Computed values

Calculations on the Ti adatom on TiSi2(021) (C49 structure, Si-terminated) (without surface reconstruction) with PBEsol + transition-state theory with r²SCAN vibrations (remark: the same calculation in r2SCAN missed its lab check on pure metals' adatoms; a lower path may exist; uses lower magnetic states in which it wasn't relaxed; another, rearranged cut of this plane is lower; this ideal face wouldn't be stable in equilibrium) yield a log₁₀(D_⊥ / cm² s⁻¹) of the defect at 300 °C, perpendicular to [100] of -17.5, a log10 of the surface diffusion coefficient for mass transport times layer thickness, δD_s in cm³/s, at 100 °C across [100] for the stoichiometric crystal of -52.0, a log10 of the surface diffusion coefficient for mass transport times layer thickness, δD_s in cm³/s, at 300 °C across [100] for the stoichiometric crystal of -36.9 and a log10 of the surface diffusion coefficient for mass transport times layer thickness, δD_s in cm³/s, at 400 °C across [100] for the stoichiometric crystal of -32.8.
With RPBE + transition-state theory with r²SCAN vibrations, we obtain for complex of one Ta atom on an Si site and one Si vacancy in tetragonal SiTa2 (I4/mcm) (remark: the same calculation in r2SCAN missed its lab check on diffusion in compounds; a lower path may exist) a log₁₀(D_d / cm² s⁻¹) of the defect itself at 300 °C, perpendicular to the c axis of -51.6.